Calculated properties

1. methylated silica glass (SiCOH) with three Si atoms for every two methyl groups (simulation cell Si27C18O45H54), reaction Si-O + NH3 → Si-NH2 + H-O of one molecule with one Si-O bond, before the molecule arrives, at one 1.63 Å bond selected for its low-energy transition state, attacked Si coordinated to 4 O, leaving O to 2 Si at 126° to that bond: r2SCAN+rVV10 (remark: the glass is a bond-switching model) Bader charge of the attacked Si 3.26 e, Bader charge of the leaving O -1.64 e
2. amorphous hydrogenated silicon carbonitride (a-SiCN:H) containing 39 at.% hydrogen (Si36N22C28H54 model), reaction Si-H + H2O → Si-OH + H2 of one molecule with one Si-H bond, at one 1.48 Å bond picked for a low product, with the attacked Si bonded to 2 H, 1 N and 1 C, and the leaving H to 1 Si, in the product: r2SCAN+rVV10 (remark: the glass is a bond-switching model) Bader charge of the attacked Si 2.97 e, Bader charge of the molecule's O -1.50 e
3. a-SiC:H (42 at.% H, Si40C44H60), reaction Si-Si + HF → Si-F + H-Si of one molecule with one Si-Si bond, at one 2.21 Å bond picked as typical, with the attacked Si bonded to 1 H, 2 C and 1 Si, and the leaving Si to 3 C and 1 Si at angles of 88°, 100° and 115° to the bond, in the product: r2SCAN+rVV10 (remark: the glass is a bond-switching model; other bonds change too; the attacked bond doesn't fully break) Bader charge of the attacked Si 2.84 e, Bader charge of the leaving Si 2.71 e, Bader charge of the molecule's F -0.87 e, Bader charge of the transferred H -0.74 e